Sc3CoAu2 (P4/mmm) by LDA → density of states within about 0.4 eV of the Fermi level 0.814 states/eV per atom, largest spin moment on one atom 0.001 μB
BaSe2Te (P4mm), Bi_Se, 6.25% Bi by GGA-PBEsol (remark: doubtful) → density of states within about 0.4 eV of the Fermi level 0.274 states/eV per atom
Fe2Ni7 intermetallic (P-31m), Pd_Ni (next to 6 Fe and 6 Ni), 1 in 21 by HSEsol (remark: doubtful: the cells may be in different spin or electronic states, so their differences needn't come from the stated change) → density of states within about 0.4 eV of the Fermi level 0.296 states/eV per atom, spin polarisation near the Fermi level -39.26 %, net spin moment of the cell 35.69 μB, largest spin moment on one atom 3.308 μB
LaPtNi3Pd intermetallic (Imma) by GGA-PBEsol → density of states within about 0.4 eV of the Fermi level 1.041 states/eV per atom, shear modulus (Hill average) 68.01 GPa, Young's modulus (Hill average) 179.5 GPa, highest zone-centre vibration of the computed cell 308.6 cm⁻¹, Poisson's ratio (Hill average) 0.320, longitudinal speed of sound in a polycrystal 4.819 km/s
D022 Al3Ti (I4/mmm), In_Ti, 1 in 16 by optB86b-vdW → density of states within about 0.4 eV of the Fermi level 0.459 states/eV per atom
HfPdNiAl intermetallic (P63mc) by HISS → density of states within about 0.4 eV of the Fermi level 0.388 states/eV per atom
TiFeCoSn intermetallic (F-43m), Fe_Ti^×, 32-atom cell by r²SCAN → density of states within about 0.4 eV of the Fermi level 0.703 states/eV per atom, spin polarisation near the Fermi level -5.70 %, net spin moment of the cell 14.03 μB, largest spin moment on one atom 2.931 μB
B2 AlY by r²SCAN (remark: doubtful) → density of states within about 0.4 eV of the Fermi level 0.364 states/eV per atom